Computed values

| Crystal | Space group | System | Method | Remark | E_f [eV/atom] | experiment |
|---|---|---|---|---|---|---|
| orthorhombic Pb5S2Se3 | Immm, #71 | - | PET-OMat-S (machine-learned potential) | - | -0.56 | - |
| BaMgZn2Ga2 | P-3m1 | - | HSE06 | doubtful: it includes the strain energy of another functional's geometry | -0.31 | - |
| CoMoAs2 | P63/mmc | - | HSE06 | doubtful: it includes the strain energy of another functional's geometry | -0.24 | - |
| monoclinic Zn2BeTe2Se | Cm, #8 | - | r2SCAN | - | -0.58 | - |
| TaNb3Ru12 | Im-3m | - | HSE06 | - | -0.21 | - |
| monoclinic InAu3Ag2 | C2, #5 | - | SevenNet-l3i5 (machine-learned potential) | - | -0.11 | - |
| SrZrSb2O8 | Cmmm | - | PBEsol | doubtful: two programs disagree under PBEsol | -2.16 | - |
| ScIn2Te4 | Imma | - | r2SCAN | - | -0.73 | - |
| tetragonal GaNbZr | P4/nmm, #129 | - | GAM | doubtful: it includes the strain energy of another functional's geometry | -0.45 | - |
| monoclinic AlAuSeS | Cm, #8 | - | LDA | - | -0.64 | - |
| CaNi4Sb2 | P42/mnm | - | PET-OMat-S (machine-learned potential) | - | -0.32 | - |
| monoclinic Pd5Se | C2/m, #12 | - | vdW-DF2 | doubtful: it includes the strain energy of another functional's geometry | 0.10 | - |
| trigonal Mg6SeS2Te3 | P31m, #157 | - | HSE06 | - | -1.22 | - |
| trigonal Cu2AgCo3 | P3m1, #156 | - | optPBE-vdW | doubtful: it includes the strain energy of another functional's geometry | 0.22 | - |
| monoclinic Bi3InSSeTe4 | Cm, #8 | - | rVV10 | - | -0.27 | - |
| hexagonal Ni5Sc | P6/mmm, #191 | - | PBEsol | - | -0.29 | - |
| orthorhombic AgRbCsP | Ama2, #40 | - | HSE06 | - | -0.33 | - |
| orthorhombic MgCa4Te4S | Immm, #71 | - | mBEEF | - | -1.71 | - |
| rhombohedral ZrHfSe3 | R-3, #148 | - | LDA | doubtful: it includes the strain energy of another functional's geometry | -1.37 | - |
| Mn2Ga2Sn | P-3m1 | - | SOGGA | doubtful: it includes the strain energy of another functional's geometry | 0.03 | - |
| triclinic GaAl3Ag4Te8 | P1, #1 | - | r2SCAN-L | doubtful: it includes the strain energy of another functional's geometry | -0.35 | - |
| kyanite (Al2SiO5) | P-1 | - | LDA | doubtful: it includes the strain energy of another functional's geometry | -3.37 | formation enthalpy -2589.5 kJ/mol (kyanite, 298 K) |
| tetragonal Al4PdY5 | P4/mmm, #123 | - | HSE06 | doubtful: it includes the strain energy of another functional's geometry | -0.60 | - |
| monoclinic InSbSe | Pm, #6 | freestanding sheet, layer count 1 | r2SCAN+rVV10 | - | -0.33 | - |